| Compound | Space group | Theory | Result |
|---|---|---|---|
| AlIr4Y2Ge3 | P-4m2, No. 115 | r2SCAN | plasma frequency 3.91 eV; rms Fermi velocity 4.08 ×10⁵ m/s; resistivity times mean free path 14.8 ×10⁻¹⁶ Ω m²; lowest plasma frequency 2.89 eV; highest plasma frequency 4.33 eV; resistivity times mean free path along best axis 12.8 ×10⁻¹⁶ Ω m² |
| AuCu2Y6 | Immm, No. 71 | r2SCAN | plasma frequency 1.85 eV; rms Fermi velocity 2.06 ×10⁵ m/s; resistivity times mean free path 32.2 ×10⁻¹⁶ Ω m²; lowest plasma frequency 1.56 eV; highest plasma frequency 2.24 eV; resistivity times mean free path along best axis 21.7 ×10⁻¹⁶ Ω m² |
| Ni2Ra3H12 | P-3m1, No. 164 | r2SCAN | plasma frequency 0.60 eV; rms Fermi velocity 2.04 ×10⁵ m/s; resistivity times mean free path 308 ×10⁻¹⁶ Ω m²; lowest plasma frequency 0.35 eV; highest plasma frequency 0.69 eV; resistivity times mean free path along best axis 242 ×10⁻¹⁶ Ω m² |
| Y6CN2S2 | C2/m, No. 12 | r2SCAN | plasma frequency 3.09 eV; rms Fermi velocity 4.83 ×10⁵ m/s; resistivity times mean free path 26.0 ×10⁻¹⁶ Ω m²; lowest plasma frequency 2.56 eV; highest plasma frequency 3.36 eV; resistivity times mean free path along best axis 22.6 ×10⁻¹⁶ Ω m² |
| YPdSn | Pnma | r2SCAN | plasma frequency 3.80 eV; rms Fermi velocity 5.32 ×10⁵ m/s; resistivity times mean free path 19.1 ×10⁻¹⁶ Ω m²; lowest plasma frequency 3.48 eV; highest plasma frequency 4.33 eV; resistivity times mean free path along best axis 14.4 ×10⁻¹⁶ Ω m² |
| ZnMgLa | P-6m2, No. 187 | r2SCAN | plasma frequency 3.95 eV; rms Fermi velocity 4.40 ×10⁵ m/s; resistivity times mean free path 14.5 ×10⁻¹⁶ Ω m²; lowest plasma frequency 3.31 eV; highest plasma frequency 5.00 eV; resistivity times mean free path along best axis 8.96 ×10⁻¹⁶ Ω m² |
| AuAgSr2 | Amm2, No. 38 | r2SCAN | plasma frequency 4.25 eV; rms Fermi velocity 5.78 ×10⁵ m/s; resistivity times mean free path 17.3 ×10⁻¹⁶ Ω m²; lowest plasma frequency 3.71 eV; highest plasma frequency 4.94 eV; resistivity times mean free path along best axis 13.9 ×10⁻¹⁶ Ω m² |
| Ga2Ti2Zr | P4/mbm, No. 127 | r2SCAN | plasma frequency 2.26 eV; rms Fermi velocity 2.07 ×10⁵ m/s; resistivity times mean free path 20.8 ×10⁻¹⁶ Ω m²; lowest plasma frequency 1.60 eV; highest plasma frequency 3.20 eV; resistivity times mean free path along best axis 11.1 ×10⁻¹⁶ Ω m² |
| MnMoSrP2 | I-4m2, No. 119 | r2SCAN | plasma frequency 3.10 eV; rms Fermi velocity 3.80 ×10⁵ m/s; resistivity times mean free path 20.4 ×10⁻¹⁶ Ω m²; lowest plasma frequency 1.96 eV; highest plasma frequency 3.54 eV; resistivity times mean free path along best axis 16.3 ×10⁻¹⁶ Ω m² |
| Bi2In9Zn | P4/mmm, No. 123 | r2SCAN | plasma frequency 6.61 eV; rms Fermi velocity 9.84 ×10⁵ m/s; resistivity times mean free path 12.0 ×10⁻¹⁶ Ω m²; lowest plasma frequency 4.05 eV; highest plasma frequency 7.58 eV; resistivity times mean free path along best axis 9.45 ×10⁻¹⁶ Ω m² |
| InAg6Mg | Amm2, No. 38 | r2SCAN | plasma frequency 7.28 eV; rms Fermi velocity 11.2 ×10⁵ m/s; resistivity times mean free path 11.2 ×10⁻¹⁶ Ω m²; lowest plasma frequency 6.58 eV; highest plasma frequency 8.11 eV; resistivity times mean free path along best axis 9.25 ×10⁻¹⁶ Ω m² |
| Zn6Sc5Y | Immm, No. 71 | r2SCAN | plasma frequency 3.85 eV; rms Fermi velocity 3.80 ×10⁵ m/s; resistivity times mean free path 13.6 ×10⁻¹⁶ Ω m²; lowest plasma frequency 3.36 eV; highest plasma frequency 4.10 eV; resistivity times mean free path along best axis 12.5 ×10⁻¹⁶ Ω m² |
| Al2Cu4TiSc | P4/mmm, No. 123 | r2SCAN | plasma frequency 4.34 eV; rms Fermi velocity 6.39 ×10⁵ m/s; resistivity times mean free path 17.0 ×10⁻¹⁶ Ω m²; lowest plasma frequency 4.31 eV; highest plasma frequency 4.36 eV; resistivity times mean free path along best axis 16.8 ×10⁻¹⁶ Ω m² |
| CaNb2Al4 | I4/mmm | r2SCAN | plasma frequency 4.42 eV; rms Fermi velocity 4.22 ×10⁵ m/s; resistivity times mean free path 11.7 ×10⁻¹⁶ Ω m²; lowest plasma frequency 4.04 eV; highest plasma frequency 5.11 eV; resistivity times mean free path along best axis 9.02 ×10⁻¹⁶ Ω m² |
| Pd6Fe2V | C2/m, No. 12 | r2SCAN | plasma frequency 3.73 eV; rms Fermi velocity 3.17 ×10⁵ m/s; resistivity times mean free path 14.6 ×10⁻¹⁶ Ω m²; lowest plasma frequency 3.38 eV; highest plasma frequency 4.07 eV; resistivity times mean free path along best axis 13.2 ×10⁻¹⁶ Ω m² |
| Al3Sr2 | Fdd2, No. 43 | r2SCAN | plasma frequency 2.61 eV; rms Fermi velocity 3.25 ×10⁵ m/s; resistivity times mean free path 26.7 ×10⁻¹⁶ Ω m²; lowest plasma frequency 1.93 eV; highest plasma frequency 3.54 eV; resistivity times mean free path along best axis 15.9 ×10⁻¹⁶ Ω m² |
| Sc12Mn5C15 | P-62m | r2SCAN | plasma frequency 1.68 eV; rms Fermi velocity 1.92 ×10⁵ m/s; resistivity times mean free path 36.5 ×10⁻¹⁶ Ω m²; lowest plasma frequency 1.28 eV; highest plasma frequency 2.28 eV; resistivity times mean free path along best axis 19.0 ×10⁻¹⁶ Ω m² |
| AgLa6Se5 | C2/m, No. 12 | r2SCAN+rVV10 | plasma frequency 2.16 eV; rms Fermi velocity 2.92 ×10⁵ m/s; resistivity times mean free path 33.3 ×10⁻¹⁶ Ω m²; lowest plasma frequency 1.99 eV; highest plasma frequency 2.32 eV; resistivity times mean free path along best axis 29.1 ×10⁻¹⁶ Ω m² |
| AuAlSn | P4/nmm | r2SCAN | plasma frequency 7.98 eV; rms Fermi velocity 12.7 ×10⁵ m/s; resistivity times mean free path 10.3 ×10⁻¹⁶ Ω m²; lowest plasma frequency 5.86 eV; highest plasma frequency 8.85 eV; resistivity times mean free path along best axis 8.71 ×10⁻¹⁶ Ω m² |
| Ni4Y3Ge4 | Immm, No. 71 | r2SCAN | plasma frequency 3.79 eV; rms Fermi velocity 3.92 ×10⁵ m/s; resistivity times mean free path 14.2 ×10⁻¹⁶ Ω m²; lowest plasma frequency 3.13 eV; highest plasma frequency 4.29 eV; resistivity times mean free path along best axis 10.5 ×10⁻¹⁶ Ω m² |
| C16 copper dialuminide | - | r2SCAN | plasma frequency 8.58 eV; rms Fermi velocity 11.3 ×10⁵ m/s; resistivity times mean free path 7.94 ×10⁻¹⁶ Ω m²; lowest plasma frequency 8.38 eV; highest plasma frequency 8.98 eV; resistivity times mean free path along best axis 7.03 ×10⁻¹⁶ Ω m² |
| Ga5Pd4La2 | Fmmm, No. 69 | r2SCAN | plasma frequency 3.83 eV; rms Fermi velocity 5.77 ×10⁵ m/s; resistivity times mean free path 20.3 ×10⁻¹⁶ Ω m²; lowest plasma frequency 2.61 eV; highest plasma frequency 4.37 eV; resistivity times mean free path along best axis 16.5 ×10⁻¹⁶ Ω m² |
| SnAl2La2 | Cmcm, No. 63 | r2SCAN | plasma frequency 2.30 eV; rms Fermi velocity 3.75 ×10⁵ m/s; resistivity times mean free path 36.3 ×10⁻¹⁶ Ω m²; lowest plasma frequency 0.76 eV; highest plasma frequency 2.99 eV; resistivity times mean free path along best axis 21.3 ×10⁻¹⁶ Ω m² |
| ZnZr2La | P4mm, No. 99 | r2SCAN | plasma frequency 3.64 eV; rms Fermi velocity 3.23 ×10⁵ m/s; resistivity times mean free path 13.4 ×10⁻¹⁶ Ω m²; lowest plasma frequency 2.91 eV; highest plasma frequency 3.96 eV; resistivity times mean free path along best axis 11.0 ×10⁻¹⁶ Ω m² |
| Ga3ZnCa2 | Cm, No. 8 | r2SCAN | plasma frequency 3.79 eV; rms Fermi velocity 6.11 ×10⁵ m/s; resistivity times mean free path 22.2 ×10⁻¹⁶ Ω m²; lowest plasma frequency 3.27 eV; highest plasma frequency 4.26 eV; resistivity times mean free path along best axis 19.0 ×10⁻¹⁶ Ω m² |
| Cr2La2C3 | C2/m, No. 12 | r2SCAN | plasma frequency 2.10 eV; rms Fermi velocity 2.49 ×10⁵ m/s; resistivity times mean free path 30.3 ×10⁻¹⁶ Ω m²; lowest plasma frequency 1.36 eV; highest plasma frequency 2.84 eV; resistivity times mean free path along best axis 18.8 ×10⁻¹⁶ Ω m² |
| La2Rh3Ge | R-3m | r2SCAN | plasma frequency 4.43 eV; rms Fermi velocity 5.55 ×10⁵ m/s; resistivity times mean free path 14.3 ×10⁻¹⁶ Ω m²; lowest plasma frequency 3.97 eV; highest plasma frequency 5.24 eV; resistivity times mean free path along best axis 10.9 ×10⁻¹⁶ Ω m² |
| Mn2WV3 | P4/mmm, No. 123 | r2SCAN | plasma frequency 3.63 eV; rms Fermi velocity 4.37 ×10⁵ m/s; resistivity times mean free path 17.1 ×10⁻¹⁶ Ω m²; lowest plasma frequency 1.26 eV; highest plasma frequency 4.36 eV; resistivity times mean free path along best axis 12.1 ×10⁻¹⁶ Ω m² |
| Co8Nb3Mg | P3m1, No. 156 | r2SCAN | plasma frequency 2.56 eV; rms Fermi velocity 1.86 ×10⁵ m/s; resistivity times mean free path 15.6 ×10⁻¹⁶ Ω m²; lowest plasma frequency 2.28 eV; highest plasma frequency 2.69 eV; resistivity times mean free path along best axis 14.8 ×10⁻¹⁶ Ω m² |
| VMo2Mn5B2 | P4/mbm | r2SCAN | plasma frequency 2.64 eV; rms Fermi velocity 2.10 ×10⁵ m/s; resistivity times mean free path 16.8 ×10⁻¹⁶ Ω m²; lowest plasma frequency 2.20 eV; highest plasma frequency 3.35 eV; resistivity times mean free path along best axis 10.8 ×10⁻¹⁶ Ω m² |
| CrAl2S4 | Fd-3m, No. 227 | r2SCAN | plasma frequency 1.41 eV; rms Fermi velocity 1.80 ×10⁵ m/s; resistivity times mean free path 51.0 ×10⁻¹⁶ Ω m²; spin polarisation of current 100 % |
| Sn3SrBa | Cmcm, No. 63 | r2SCAN | plasma frequency 2.78 eV; rms Fermi velocity 5.64 ×10⁵ m/s; resistivity times mean free path 37.9 ×10⁻¹⁶ Ω m²; lowest plasma frequency 1.60 eV; highest plasma frequency 3.43 eV; resistivity times mean free path along best axis 25.8 ×10⁻¹⁶ Ω m² |